Calculated properties

formula  space group  case  method  remark  result
OH-terminated α-cristobalite SiO2(101) with 4.9 single Si-OH groups per nm²  -  band of the Si-O stretch of O bonded to Hf and Si (mixed with the Hf-O stretch of O bonded to Hf and Si; one mode per cell) at the reacting site before the step Hf-O-H* + AlMe3 → Hf-O-AlMe2* + CH4 (earlier: HfCl4 binds at O-H and loses Cl as HCl, then H2O replaces the grafted group's Cl with OH, releasing HCl (three times)), A_cell = 1.6 nm²  rev-vdW-DF2  -  average length of the stretching bonds 1.621 Å
Al3Ru2  I4/mmm, No. 139  Co substituting for Al, energetically preferred site among the inequivalent ones  optB86b-vdW on r2SCAN geometries  not checked against measurements  solution energy of Co relative to bulk Co and bulk Al 1.90 eV
lead zirconate titanate 50/50 (Pb2ZrTiO6)  R3m, No. 160  Ni substituting for Ti  DD-RSH-CAM  -  Ni–O nearest-neighbour bond length for charge +2 1.82 Å; Ni dopant offset from the lattice site at q = +2 0.49 Å; Ni–O nearest-neighbour bond length for charge -2 2.06 Å; Ni dopant offset from the lattice site at q = -2 0.08 Å
magnesium monoxide (MgO)  Fm-3m, No. 225  B substituting for Mg adjacent to Ti substituting for Mg, charge -1, spin 1, about Cs symmetry, nucleus: O with 1 B at 1.35 Å, 4 Mg at 2.02 to 2.26 Å and 1 Ti at 2.28 Å, 2.28 Å from the atom with the most spin  HSE  -  isotropic hyperfine interaction with the oxygen-17 nucleus -9.99 MHz; anisotropic part b of the ¹⁷O hyperfine interaction (A∥ = a_iso + 2b) 3.01 MHz; ¹⁷O quadrupole coupling constant 0.81 MHz; EFG asymmetry parameter η 0.10; net spin within the atom's Voronoi cell 0.055 electrons; s-orbital spin population in the atom's PAW sphere 0.002 electrons
the reaction WO2Cl2* → WOCl2* + O* on Si-terminated tetragonal WSi2(112) precovered with 5.6 I per nm²  -  1.24 nm² cell  optB88-vdW//rev-vdW-DF2  the same calculation in rev-vdW-DF2 missed its lab check on clean surfaces' barriers; the surface itself rearranges; counts from the reactant's rearranged layer; the top may be too high, as its layer is in a higher form than the reactant's; may include a further rebuilding of the surface  apparent activation barrier, referenced to the gas-phase reactant -0.54 eV; ΔΔE_TS (covered − clean, each vs. gas phase) 1.41 eV
fcc Rh Σ9 (114)[1-10] symmetrical tilt grain boundary with Ta impurity  -  solute concentration at the boundary of 1 atom/1.23 nm²  r²SCAN  not checked against measurements; the host has moments that may be an artifact; the fracture surfaces are metastable  segregation energy to the free surface, referenced to a substitutional solute in bulk Rh, most favourable site on either fracture surface (negative favours segregation) -0.60 eV
reactant complex (RC) of the protolysis Nb(NH2)2F3(g) + NH3(g) → Nb(NH2)3F2(g) + HF(g)  -  singlet state  ωB97X-D3(BJ)  -  hydrogen–fluorine distance for the bond that the reaction forms 2.46 Å; Mayer bond order (MBO) of the H–F bond created during the reaction 0.00
4H-carborundum  -  Al substituting for C, C(k) site, total magnetization 2 μ_B (q = +3) and 1 μ_B (q = +2)  HSE  the spin is unsure; the same atoms are lower as another defect; such barriers missed their lab check, and real ones can be far lower  Marcus barrier for conduction-band electron capture by the +3 charge state 2.31 eV; classical barrier for hole capture at charge state +2 (configuration-coordinate diagram) 0.03 eV; activation barrier for capture of a hole at charge +2, Marcus model 0.02 eV
fluorinated rutile-type SnO2(110) with 4.7 F/nm² in on-top sites and 4.7 F/nm² in bridge sites  -  O atom (in Cl2MoO2; bonded to Mo, and to Sn of the surface) of reacted MoO2Cl2 (turned into Cl2FMoO2 (with F from the slab, on F and Sn)), at a coverage of 0.78/nm²  PBEsol ΔSCF on r2SCAN+rVV10 geometries  not checked against measurements; other products may be lower  O 1s binding energy shift relative to O bonded to Mo in gas-phase MoO2Cl2 -1.24 eV
In on Hf's site near the interface of amorphous HfO2 on amorphous In3GaZn2O8  -  1.2 Å into the amorphous HfO2 from interface 2, at a site bonded to 6 O  HISS  one site in one model; a metastable level in HSE06; the same calculation in HSE06 missed its lab check  (0/-1) charge transition level above the a-In3GaZn2O8 VBM 1.46 eV
hafnium(IV) oxide (HfO2)  Pca2_1, No. 29  Al substituting for Hf adjacent to F substituting for O, charge +1, spin 1/2, on the O site with 3 Hf at a mean 2.10 Å, about C1 symmetry, nucleus: F with 2 Hf at 2.10 to 2.24 Å and 1 Al at 2.32 Å, part of the defect, 2.92 Å from the atom with the most spin  DD-PBE0 on HSE06 geometries  a lower, rearranged state exists; the electron may be partly the host's own  ¹⁹F isotropic hfc constant -8.09 MHz; anisotropic ¹⁹F hyperfine constant b (A∥ = a + 2b) 1.74 MHz; net spin within the atom's Voronoi cell -0.002 electrons
indium at the (11-21)[1-100] symmetric tilt grain boundary in hcp ruthenium  -  solute on the Ru site 1.9 Å away from the interface plane, boundary area of 0.84 nm² per solute atom  r²SCAN  this method missed its lab check  impurity segregation energy with respect to the substitutional position in bulk Ru (negative = attractive) -0.36 eV
sapphire (aluminum(III) oxide)  -  Be substituting for Al, charge 0, spin 1/2, about C1 symmetry, nucleus: O with 3 Al at 1.87 to 2.00 Å, with the most spin  r2SCAN on HSE06 geometries  -  ¹⁷O quadrupole coupling constant -10.8 MHz; net spin within the atom's Voronoi cell 0.675 electrons
bixbyite-structure In2O3(111) surface hydroxylated with 3.4 bridge-bonded OH per nm²  -  reaction O-H* + InBr3 → O-InBr2* + HBr (first ligand exchange), lateral cell area of 1.78 nm²  transition-state theory on RPBE//r2SCAN+rVV10  r2SCAN+rVV10 missed its lab check on barriers; the saddle may be that of another motion  log10(k/s⁻¹) from the adsorbed state at 100 °C -3.0; log10(k/s⁻¹) from the adsorbed state at 200 °C 0.7; log10(k/s⁻¹) from the adsorbed state at 300 °C 3.0; log10(k/s⁻¹) from the adsorbed state at 400 °C 4.7
interstitial hydrogen near the SiO2-on-Si0.75Ge0.25(110) interface, Si0.75Ge0.25 strained to Si  -  2.2-Å depth in Si0.75Ge0.25 relative to interface 1, 2 Si first neighbours at q = +1 versus 1 at q = -1  HISS  one site in one model; the same calculation in HSE06 missed its lab check  effective electron correlation energy, U_eff, of the defect in charge state 0 0.46 eV
In-O bond breaking by H3PO4(aq) in In2O3 modeled as an In(OH)2(H2O)-OIn(OH)2(H2O) cluster  -  3 added explicit waters, c(etchant) = 1 mol/L, via initial addition of the new group to the metal  ωB97M-V/C-PCM//B3LYP-D4  this method missed its lab check; includes the metal's uptake of water; the metal may hold too few waters; forms with a further bridge, which can be much lower, were left out  G(product complex) − G(separated reactants) at 25 °C -100.3 kJ mol⁻¹